First-principles data

A germanium–chlorine defect pair (Ge_Si–Clᵢ) in Si (charge +1, C1 symmetry, atom: the defect's Cl, with 2 Si as neighbours) was studied in r2SCAN meta-GGA (remark: may depend on the cell's size and k-points), where its maximum eigenvalue of the atom's 3×3 on-site Hessian block (all other atoms frozen) equals 21.5 eV/Å², its intermediate principal value of the onsite force-constant tensor Φii (all other atoms clamped) equals 6.82 eV/Å² and its on-site force constant along the softest direction (all other atoms fixed) equals 0.93 eV/Å².

A gain peak (mostly the rock of CH3 bonded to N) in the infrared difference spectrum (after less before, reacting groups only, field normal to the surface, 20 cm-1 line width) of the step O-H* + O-Hf(NEtMe)3* → (O)2Hf(NEtMe)2* + HNEtMe (earlier: Hf(NEtMe)4 binds at O-H and loses NEtMe as HNEtMe) on amorphous SiO2 with 4.1 OH per nm² (1.5 nm² cell) was studied in r2SCAN+rVV10 (remark: not checked against measurements; one small patch, and a learned potential made the glass; the product may have lower forms), where its per-cell gain in infrared absorption intensity, given as that of one equally tall line equals 22 km/mol.

Within r2SCAN with HSE06 band edges, a gold-on-titanium substitution in anatase (TiO₂) (remark: spin-orbit coupling matters here, and is left out; less sure for a partly filled d or f shell; the host's gap is unsure) is found to have a (-/3-) charge transition level above the VBM of 2.59 eV and a (-/3-) charge transition level below the CBM of 1.04 eV.

Within GGA-PBEsol, polar orthorhombic (Pca21) Hf₀.₅Zr₀.₅O₂ ((111)-oriented film at +1% biaxial strain, single Hf₁₆Zr₁₆O₆₄ special quasirandom structure) (remark: not checked against measurements) is found to have an a-axis lattice constant of 5.266 angstrom, a b-axis length of 5.055 angstrom and a c-axis lattice constant of 5.072 angstrom.

the gas-to-solid reaction forming one Ir(s) from IrF₆(g) and 3/2 N₂H₄(g), with 3/2 N₂(g) and 6 HF(g) as by-products was studied in ωB97M-V with measured sublimation enthalpies (remark: this method missed its lab check), where its heat of reaction at 298 K (ΔH) equals -8.62 eV.

A scandium-on-indium substitution in c-In₂O₃ (In sublattice position coordinated by 6 O atoms, mean separation 2.19 Å, total spin magnetization 1 μB (charge state +1), 0 μB (charge state 0)) was studied in HISS, where its mass-weighted displacement ΔQ between charge states +1 and 0 equals 3.19 amu^½ Å and its max. atomic displacement, +1/0 equals 0.26 angstrom.

Within transition-state theory on rev-vdW-DF2//r2SCAN+rVV10, tetrakis(dimethylamido)hafnium adsorbed on a full inhibitor layer of (dimethylamino)trimethylsilane (bound by SiMe3(NMe2) + H* → SiC3H9* + C2H7N; 3.4 per nm²) on a-InGaZnO₄ with a surface OH coverage of 6.9 per nm² (1.16 nm² slab cell, gas phase at 10 Pa) (remark: not checked against measurements; one patch of a glass that a learned potential made; the slab has a lower form; with estimated vibrations) is found to have a log10(θ) at adsorption-desorption equilibrium for the intact molecule, 250 °C, reactions ignored of -10.7.

Within r2SCAN+rVV10, Si(OEt)4 adsorbed on amorphous HfO2 with 6.7 OH per nm² (associative (non-dissociative) adsorption at 0.84 nm⁻²) (remark: not checked against measurements; one small patch, and a learned potential made the glass; a bond of the surface opens) is found to have an adsorption energy, defined as E(adsorbate/surface) − E(surface) − E(free adsorbate) of -1.88 eV.

Within scalar-relativistic LDA, a free pair of neutral titanium and nickel atoms (lowest state found, E(AB) − E(A) − E(B)) (remark: not checked against measurements) is found to have a potential energy of interaction with the atoms 0.2 Å apart of 11303.4 eV, a potential energy of interaction with the atoms 0.25 Å apart of 6870.0 eV, a potential energy of interaction with the atoms 0.3 Å apart of 4400.3 eV, a potential energy of interaction with the atoms 0.35 Å apart of 2971.3 eV, a potential energy of interaction with the atoms 0.4 Å apart of 2101.0 eV and a potential energy of interaction with the atoms 0.45 Å apart of 1526.9 eV.

the reactant complex of the gas-phase ligand exchange Cu(iPr-amd) + Al(CH3)2Cl → CuCl + Al(iPr-amd)(CH3)2 (singlet; iPr-amd: N,N'-diisopropylacetamidinate) was studied in ωB97X-D3(BJ), where its Mayer bond order of the additional Cu–H bond between the two reactants equals 0.15 and its Σq_Hirshfeld (atoms of reactant 1) equals 0.30 e.

Within HSE06 hybrid DFT, an O vacancy (charge +1; the missing O was bonded to 4 In; nearest metals In at 2.1 Å, In at 2.2 Å, In at 2.4 Å, In at 2.5 Å and Ga at 3.4 Å) in amorphous indium gallium oxide with an atomic In:Ga ratio of 2:1 (remark: not checked against measurements; a learned potential made the glass; it may ionize in a larger cell) is found to have an energy of charge state q minus the mean energy of states q−1 and q+1 (q is never stable when positive) of 0.67 eV.

wurtzite Al₀.₇₅Sc₀.₂₅N alloyed with Y at 4.17% of the cation sites (zero stress, one Al₃₄Sc₁₂Y₂N₄₈ SQS supercell, best unconstrained minimum-energy path found for switching 48 f.u.) was studied in r2SCAN+rVV10 (remark: not checked against measurements), where its ferroelectric switching barrier equals 71.1 meV per formula unit.

An H atom (neighbours Zn at 1.67 Å (which has 3 O), Zn at 1.77 Å (4 O); nearest O at 2.50 and 2.71 Å) at interstitial H (charge -1; as H on metal; nearest metals Zn at 1.7 Å, Zn at 1.8 Å, In at 2.6 Å, In at 2.9 Å and Ga at 3.0 Å) in amorphous In-Ga-Zn-O (In:Ga:Zn = 5:1:6) was studied in r2SCAN meta-GGA (remark: such values missed their lab check, which had only other elements; a learned potential made the glass; usually not the lowest form at this charge), where its ²H quadrupole coupling constant C_Q equals 0.047 MHz and its ηQ equals 0.61.

Within B3LYP-D4/C-PCM, the first intermediate in the aqueous cleavage of the Si-N bond of Si(NH2)3-NH2 (a cluster model of silicon nitride) by HF with H3PO4 (3 further explicit waters, etchant at 1 mol/L, its parts already together, associative path; at this point: adduct) is found to have a d(Si–N) for the bond to the leaving group of 1.952 angstrom, an interatomic distance between Si and F in the new bond of 1.726 angstrom and an angle θ between the newly formed bond and the bond to the leaving group (LG) of 176 degrees.

Within rev-vdW-DF2//r2SCAN+rVV10, the reaction H2O(g) → O(surface) + H2(g) on initially clean Ru(101̄0) after adsorption of 13.1 O atoms per nm² (0.92 nm² surface cell) (remark: r2SCAN+rVV10 missed its lab check; r2SCAN+rVV10's magnetism here may be an artefact) is found to have a mean energy change of the reaction on going from zero to this coverage of 0.03 eV.

Within ωB97M-V//ωB97X-D3(BJ), the electron-induced loss of a singly charged hydrogen cation from gas-phase NiPr leaving neutral (CH₃)₂CN and 2 free electrons (parent molecule: isopropylnitrene) (remark: not checked against measurements) is found to have a thermochemical onset at 0 K of 14.60 eV.